Computed values

According to r2SCAN+rVV10, the reaction H(g) + CH3* → CH4(g) (abstraction by a radical) at a surface Si atom on 4H-polytype SiC(11-20) otherwise covered by H (adjacent C-H group, surface supercell of 1.07 nm²) has a zero-point energy correction to the activation energy from the adsorbed state of 0.06 eV, a difference in zero-point energy between the transition state and the separated reactants of 0.07 eV and a ZPE contribution to the adsorption energy of the precursor state before reaction of 0.01 eV.
According to harmonic transition-state theory on r2SCAN+rVV10//rev-vdW-DF2, the reaction Ni(tmeda)Cl2* → Ni(CH3N(CH2)CH2CH2N(CH3)CH3)Cl2* + H* on Ni/Si-terminated NiSi(111) precovered with 2.6 H per nm² (1.54 nm² cell, tmeda: tetramethylethylenediamine) (remark: the same calculation in rev-vdW-DF2 missed its lab check on clean surfaces' barriers; an adsorbed state may be short-lived; only an estimate, as no saddle converged; may be too fast, as any rise to the separated fragments isn't counted; may be bound too weakly, as this method favours another spin) has a log10 of the forward rate constant in s⁻¹ at 200 °C of -12.9, a log10 of the forward rate constant in s⁻¹ at 300 °C of -8.3 and a log10 of the forward rate constant in s⁻¹ at 400 °C of -5.0.
At the r2SCAN+rVV10 level, one Re atom on a free-standing h-BN sheet, one layer thick, with a 21.8° grain boundary built from 5-7 dislocation cores with N-N bonds (remark: not checked against measurements; the saddle is unconfirmed; a trap on the path costs more to leave; from below, a trap on the path costs more to leave; assumes that the spin changes freely) shows an activation energy for passing through the sheet from above, starting from the landing site of 1.12 eV and an activation energy for passing through the sheet from below, starting from the landing site of 1.18 eV.
At the DFT-PBEsol level, Pd at the Σ13 (510)[001] symmetric tilt grain boundary in fcc Cu (one solute atom per 0.98 nm²) (remark: only its sign in r2SCAN was checked against measurements) shows a change in ideal work of separation per segregant atom, Rice-Wang thermodynamic model, segregant at its most favourable site on either fracture surface (negative if embrittling) of 0.38 eV.
According to DFT-r2SCAN, a pair made of a Ga interstitial and substitutional Ca on the Ga site in beta-Ga2O3 (Ga site (6 × O, 1.94–2.07 Å), q = 0) (remark: such values missed their lab check) has an initial-state O 1s BE shift vs. pristine bulk (one atom, 1.1 Å from defect center) of 0.39 eV, an initial-state O 1s BE shift vs. pristine bulk (one atom, 1.9 Å from defect center) of -0.07 eV, an initial-state O 1s BE shift vs. pristine bulk (one atom, 2.6 Å from defect center) of -0.57 eV, an initial-state O 1s BE shift vs. pristine bulk (one atom, 2.7 Å from defect center) of -1.06 eV, an initial-state O 1s BE shift vs. pristine bulk (one atom, 3.0 Å from defect center) of 0.04 eV and an initial-state O 1s BE shift vs. pristine bulk (one atom, 3.1 Å from defect center) of -0.26 eV.
According to ωB97M-V//r2SCAN+rVV10, the ligand transfer O* + BF3 → O-BF2* + F*, which hands F to a top Zn atom (originally bonded to 3 O) on clean wurtzite ZnO(10-10) surface (1.34 nm² slab cell) (remark: not checked against measurements; a higher saddle may lie on the way) has an activation energy from the adsorbed state of 0.50 eV.
At the optB88-vdW//rev-vdW-DF2 level, AlF3 adsorbed on Rh(100) (remark: the same calculation in rev-vdW-DF2 missed its lab check) shows an adsorption energy E_ads (negative = bound) of -1.40 eV and a ΔEf (vs. Al(s), HF(g), H2(g)) of -5.46 eV.
At the RPBE level, a single Al adatom at an A step (with a square microfacet) of Zr(0001) (remark: the same calculation in r2SCAN+rVV10 missed its lab check on barriers; the slab's magnetism may be an artefact) shows a step-edge diffusion barrier (hopping along the step's foot) of 0.466 eV, an Ehrlich–Schwoebel barrier for hopping (step-descent saddle energy minus terrace saddle energy) of 0.918 eV and an ES barrier for descent by exchange, E_saddle(step) − E_saddle(terrace) of -0.002 eV.
At the r2SCAN on HSE06 geometries level, a pair made of substitutional Zr on the Hf site and substitutional In on the Hf site in monoclinic HfO2 (P2_1/c) (charge 0, spin 1/2, about C1 symmetry, nucleus: O with 2 Hf at 2.07 to 2.11 Å, 1 O at 2.33 Å and 1 In at 2.49 Å, with the most spin) (remark: in a test radical the isotropic part was over 25% off the all-electron value) shows a ¹⁷O isotropic hyperfine coupling constant of -78.5 MHz and an A_dip(¹⁷O) (A∥ = A_iso + 2A_dip) of -88.8 MHz.
According to rev-vdW-DF2, the reaction Co(iPr-amd)2(g) + CH3CH(CH3)OH(g) → Co(s) + 2 HiPr-amd(g) + CH3C(CH3)O(g) (HiPr-amd: N,N'-diisopropylacetamidine, iPr-amd: N,N'-diisopropylacetamidinate) (remark: this method missed its lab check, putting depositions too far uphill) has a ΔEel for the reaction of -1.14 eV, a ΔrG at 200 °C, pi = 1 bar for every gas of -2.23 eV, a ΔrG at 300 °C, pi = 1 bar for every gas of -2.44 eV and a ΔrG at 400 °C, pi = 1 bar for every gas of -2.65 eV.
At the optB86b-vdW on r2SCAN geometries level, substitutional In on the Al site in Al2Pt (Fm-3m) (Δμi ≤ 0 and vacancy E_f ≥ 0 as the only bounds on the rich limits, no limits from other compounds) (remark: not checked against measurements) shows a defect formation energy of dissolved In, Pt-rich chemical potentials, bulk In reference of -0.34 eV and a defect formation energy of dissolved In, Al-rich chemical potentials, bulk In reference of 0.99 eV.
According to r2SCAN+rVV10, a gain peak (mostly the Si-H stretch of SiH bonded to three Mo) in the infrared difference spectrum (after less before, reacting groups only, field normal to the surface, 20 cm-1 line width) of the step SiH3(NiPr2) → SiH3* + NiPr2* on bare Mo(110) (1.1 nm² cell) (remark: such values missed their lab check in r2SCAN+rVV10; the product may have lower forms) has a band position (harmonic approximation) of 2167 1/cm.